Within PET-OMat-S (machine-learned potential), trigonal LiInS2 (space group #156) is found to have an E_form of -0.88 eV atom⁻¹. K2SnSe3 (space group P-1) was studied in HSE06, where its calculated E_g (direct) equals 2.658 eV.